Calculated properties

[SevenNet-0 (machine-learned potential)] FePd6Au5 in Cmmm: shear modulus (VRH average) = 27.93 GPa, polycrystalline Young's modulus (Hill) = 78.95 GPa, VRH Poisson's ratio = 0.413, aggregate compressional wave velocity VP = 3.643 km/s, polycrystalline transverse sound velocity = 1.401 km/s, θD from elastic constants = 186.5 K
[HSE] zincblende AlP: shear modulus (VRH average) = 51.49 GPa, polycrystalline Young's modulus (Hill) = 130.0 GPa, elastic tensor component C11 = 138.2 GPa, elastic tensor component C12 = 67.64 GPa, elastic tensor component C44 = 66.35 GPa, VRH Poisson's ratio = 0.262
[SevenNet-l3i5 (machine-learned potential)] GaNbO4 in Pnc2: shear modulus (VRH average) = 54.61 GPa, polycrystalline Young's modulus (Hill) = 148.0 GPa, VRH Poisson's ratio = 0.355, aggregate compressional wave velocity VP = 6.560 km/s, polycrystalline transverse sound velocity = 3.112 km/s, θD from elastic constants = 467.0 K
[GGA-PBEsol] BiNOTh2 in I-4m2: shear modulus (VRH average) = 49.31 GPa, polycrystalline Young's modulus (Hill) = 127.3 GPa, elastic tensor component C11 = 210.3 GPa, elastic tensor component C12 = 54.31 GPa, elastic tensor component C13 = 61.94 GPa, elastic tensor component C33 = 146.1 GPa
[PET-OMat-S (machine-learned potential)] FePt3Ni3 in R3m: shear modulus (VRH average) = 81.27 GPa, polycrystalline Young's modulus (Hill) = 215.7 GPa, elastic tensor component C11 = 348.8 GPa, elastic tensor component C12 = 155.9 GPa, elastic tensor component C13 = 133.3 GPa, elastic tensor component C33 = 331.5 GPa
[MACE-MPA-0 (machine-learned potential)] OsRuTa6 in C2/m: shear modulus (VRH average) = 87.15 GPa, polycrystalline Young's modulus (Hill) = 235.8 GPa, highest Γ-point phonon frequency of the simulation cell = 188.5 cm-1, VRH Poisson's ratio = 0.353, aggregate compressional wave velocity VP = 4.778 km/s, polycrystalline transverse sound velocity = 2.278 km/s
[MACE-MPA-0 (machine-learned potential)] NbIr5 in P2/m: shear modulus (VRH average) = 189.3 GPa, polycrystalline Young's modulus (Hill) = 483.3 GPa, VRH Poisson's ratio = 0.276, aggregate compressional wave velocity VP = 5.613 km/s, polycrystalline transverse sound velocity = 3.120 km/s, θD from elastic constants = 419.5 K
[PET-MAD-S 1.6+D3(BJ) (machine-learned potential)] Cl3IPdRb2 in Amm2: shear modulus (VRH average) = 8.65 GPa, polycrystalline Young's modulus (Hill) = 21.53 GPa, VRH Poisson's ratio = 0.244, aggregate compressional wave velocity VP = 2.661 km/s, polycrystalline transverse sound velocity = 1.547 km/s, θD from elastic constants = 158.5 K
[rigid-ion Morse (force field)] O4SiSn in P6_3mc: shear modulus (VRH average) = 23.58 GPa, polycrystalline Young's modulus (Hill) = 65.47 GPa, highest Γ-point phonon frequency of the simulation cell = 1031 cm-1, VRH Poisson's ratio = 0.388, aggregate compressional wave velocity VP = 7.058 km/s, polycrystalline transverse sound velocity = 3.018 km/s
[PET-MAD-S 1.6 (machine-learned potential)] La2C2N4ClF in Pm: shear modulus (VRH average) = 32.58 GPa, polycrystalline Young's modulus (Hill) = 85.43 GPa, highest Γ-point phonon frequency of the simulation cell = 2013 cm-1, VRH Poisson's ratio = 0.311, aggregate compressional wave velocity VP = 5.158 km/s, polycrystalline transverse sound velocity = 2.700 km/s
[PET-MAD-S 1.6+D3(BJ) (machine-learned potential)] Al2CaIn2Se4SrTe4 in P2: shear modulus (VRH average) = 16.36 GPa, polycrystalline Young's modulus (Hill) = 41.31 GPa, highest Γ-point phonon frequency of the simulation cell = 367.8 cm-1, mixing energy relative to SrCaIn2Al2Te8 and SrCaIn2Al2Se8 in the P422 structure = 22.63 meV per atom, VRH Poisson's ratio = 0.263, aggregate compressional wave velocity VP = 3.249 km/s
[GGA-PBEsol] Ba4OS3 in P-43m: shear modulus (VRH average) = 4.29 GPa, polycrystalline Young's modulus (Hill) = 12.38 GPa, highest Γ-point phonon frequency of the simulation cell = 282.2 cm-1, mixing energy relative to BaO and BaS in the F-43m structure = 24.82 meV per atom, VRH Poisson's ratio = 0.441, aggregate compressional wave velocity VP = 3.308 km/s